CsAgPuSe3 (Cmcm) by r²SCAN+rVV10 → field gradient Vzz (Cs) 5.81 ×10²¹ V/m², field gradient's asymmetry (Cs) 0.14, quadrupole coupling size (Cs) 0.482 MHz, highest NQR line (Cs) 0.103 MHz, field gradient Vzz (Ag) -3.25 ×10²¹ V/m², field gradient's asymmetry (Ag) 0.26
VCl3 (vanadium chloride) (P-1, #2) by r²SCAN+U+rVV10 → field gradient Vzz (V) -8.47 ×10²¹ V/m², field gradient's asymmetry (V) 0.05, quadrupole coupling size (V) 10.7 MHz, highest NQR line (V) 2.28 MHz
FrAuI3 (francium gold iodide) (I4/mmm, #139) by r²SCAN+rVV10 → field gradient Vzz (Fr) 0.48 ×10²¹ V/m², field gradient's asymmetry (Fr) 0.00
Y-Mg-Cu compound Y2MgCu (Cmcm, #63) by r2SCAN → field gradient Vzz (Y) -1.87 ×10²¹ V/m², field gradient's asymmetry (Y) 0.19, field gradient Vzz (Mg) -0.15 ×10²¹ V/m², field gradient's asymmetry (Mg) 0.15, quadrupole coupling size (Mg) 0.719 MHz, highest NQR line (Mg) 0.215 MHz
Rb2CsSbI6 (R3, #146) by r²SCAN+rVV10 → field gradient Vzz (Cs) 3.78 ×10²¹ V/m², field gradient's asymmetry (Cs) 0.00, quadrupole coupling size (Cs) 0.313 MHz, highest NQR line (Cs) 0.067 MHz, field gradient Vzz (Sb) -0.25 ×10²¹ V/m², field gradient's asymmetry (Sb) 0.00
Mg-Au-Sn compound MgAu2Sn (Cmcm, #63) by r2SCAN → field gradient Vzz (Mg) 0.29 ×10²¹ V/m², field gradient's asymmetry (Mg) 0.80, quadrupole coupling size (Mg) 1.39 MHz, highest NQR line (Mg) 0.379 MHz, field gradient Vzz (Sn) 7.92 ×10²¹ V/m², field gradient's asymmetry (Sn) 0.70
HfRb2SeS2 (Cmcm, #63) by r²SCAN+rVV10 → field gradient Vzz (Rb) 3.19 ×10²¹ V/m², field gradient's asymmetry (Rb) 0.97, quadrupole coupling size (Rb) 10.3 MHz, highest NQR line (Rb) 5.91 MHz, field gradient Vzz (Hf) 14.1 ×10²¹ V/m², field gradient's asymmetry (Hf) 0.43
FeTi2O10P2 (P2_1/c, #14) by r²SCAN+U → field gradient Vzz (P) 0.65 ×10²¹ V/m², field gradient's asymmetry (P) 0.21